Computed values

crystal  symmetry  system  functional  remark  result
CuAu-ordered CuAlS₂  -  at 3 gigapascals  PBEsol  -  lowest Γ-point phonon frequency excluding acoustic modes (imaginary reported as negative) 95.32 cm^-1; average lattice thermal conductivity at 300 K 11.97 W/mK; κ_lat ⊥ c at 300 K 12.87 W/mK; c-axis phonon thermal conductivity κph at T = 300 K 10.19 W/mK; isotropic average of the lattice thermal conductivity tensor at 300 K in the absence of isotopic disorder 12.09 W/mK
TiAgAl₂  P4mm  -  PET-OMat-S (machine-learned potential)  -  lowest Γ-point phonon frequency excluding acoustic modes (imaginary reported as negative) 102.4 cm^-1
In4P3Sb  P3m1  -  MACE-MPA-0 (machine-learned potential)  -  lowest Γ-point phonon frequency excluding acoustic modes (imaginary reported as negative) 34.18 cm^-1
NbW₂Mo₉  Immm  (010) in-plane biaxial strain of +1.5%  PBEsol  -  lowest Γ-point phonon frequency excluding acoustic modes (imaginary reported as negative) 132.9 cm^-1
ordered Mg₀.₇₅Cd₀.₂₅Te  P-43m  -  PBEsol  -  lowest Γ-point phonon frequency excluding acoustic modes (imaginary reported as negative) 39.31 cm^-1; average lattice thermal conductivity at 300 K 5.593 W/mK; isotropic average of the lattice thermal conductivity tensor at 300 K in the absence of isotopic disorder 5.698 W/mK
As2S3  Pmn21  -  r2SCAN+D3(BJ)  -  lowest Γ-point phonon frequency excluding acoustic modes (imaginary reported as negative) 43.63 cm^-1
BaBiSbO₆  P312  fixed BaBiAsO₆ cell  r2SCAN+D3(BJ)-ATM  -  lowest Γ-point phonon frequency excluding acoustic modes (imaginary reported as negative) 104.1 cm^-1; mean high-frequency relative permittivity 3.553; directionally averaged long-wavelength refractive index 1.885; birefringence (ne − no) -0.162
FeTaF₆  Fm-3m  under uniaxial strain of +2% in the [001] direction, other dimensions fixed  r²SCAN  doubtful: the run may have ended in a false, metastable or unconverged electronic or spin state  lowest Γ-point phonon frequency excluding acoustic modes (imaginary reported as negative) -517.4 cm^-1
Sc₄NS₃  Cmmm  -  HSE06  -  lowest Γ-point phonon frequency excluding acoustic modes (imaginary reported as negative) 156.9 cm^-1
CsBiS₂  R3m  -  PBEsol  -  lowest Γ-point phonon frequency excluding acoustic modes (imaginary reported as negative) 44.38 cm^-1; mean high-frequency relative permittivity 7.913; directionally averaged long-wavelength refractive index 2.813
ordered Si₀.₅Ge₀.₅O₂  Cc  (001) in-plane biaxial strain of -0.8%  PBEsol  -  lowest Γ-point phonon frequency excluding acoustic modes (imaginary reported as negative) 30.98 cm^-1; mean high-frequency relative permittivity 2.510; directionally averaged long-wavelength refractive index 1.584
NbVC  Cmmm  -  PBEsol  -  lowest Γ-point phonon frequency excluding acoustic modes (imaginary reported as negative) -86.28 cm^-1